Calculated properties

When Sm₂Si₂O₇ (space group P1̄, triclinic) is calculated with r2SCAN, the electron effective mass at 21° from the a axis is 0.53 m_0, the electron effective mass at 9° from [101] is 0.55 m_0 and the electron effective mass at 9° from the b axis is 0.63 m_0.

We ran r2SCAN on GaMnGd₃S₇ (space group P6₃, hexagonal) and found that its Mn NQCC (absolute value) is 1.65 MHz, its highest NQR transition frequency for Mn is 0.495 MHz, its electric field gradient (EFG) V_zz at gallium nuclei is -0.48 ×10²¹ V/m², its EFG asymmetry parameter η at the Ga site is 0.04, its Ga NQCC (absolute value) is 1.98 MHz and its highest NQR transition frequency for Ga is 0.991 MHz.

We ran r2SCAN on Mg6In5Al (space group Immm) and found that its atomic volume is 22.0 Å3/atom.

When SnTiTlCl₆ (space group C2/c, monoclinic) is calculated with r2SCAN+U+rVV10, the effective mass of electrons is 12.00 m_0.

When CuZn₃O₉P₂ (space group C2/m, monoclinic) is calculated with r2SCAN, the b-axis hole effective mass is 3.1 m_0, the hole eff. mass (13° from ab-plane normal) is 4.5 m_0 and the effective hole mass along a direction 13° from the a axis is 12 m_0.

When GaAlCl4 (space group Pnna) is calculated with r2SCAN+rVV10, the E(VB) − E(VB−1) is 0.00 eV.

When MgMnB2O5 (space group P-1) is calculated with r2SCAN+U, the site-averaged Mn spin moment (incl. induced contributions) is 5 μB.

When NaK₂OCl (space group Amm2, orthorhombic) is calculated with r2SCAN+rVV10, the heat of formation is -1.64 eV per atom.

When BaPtBr4 (space group I-4m2) is calculated with r2SCAN+rVV10 shifted to the HSE06 gap, the direct absorption edge (α = 1 μm⁻¹) is 3.48 eV, the computed absorption threshold measured from the band-gap energy is 0.68 eV, the direct absorption edge (α = 10 μm⁻¹) is 4.77 eV, the absorption coefficient at 589 nm from direct transitions is 0.00 per μm and the maximum theoretical PV efficiency for a 0.5-micrometer-thick absorber (direct absorption only) is 1.7 %.

We ran r2SCAN on Ga₂YGe₂ (space group P3̄m1, trigonal) and found that its CIELAB lightness is 79, its a* value is -1, its CIELAB b* is 0.00 and its chroma (C*_ab) is 1.

When hP16-WB₃ is calculated with r2SCAN, the number of electrons in occupied 5d states per W atom is 4.7, the W 5d-band center vs. E_F (occupied states) is -4.62 eV, the number of electrons in occupied 2p states per B atom is 2.5 and the B 2p-band center vs. E_F (occupied states) is -5.55 eV.

When GeSbS (space group C2/m, monoclinic) is calculated with r2SCAN+rVV10, the heat of formation is -0.13 eV per atom.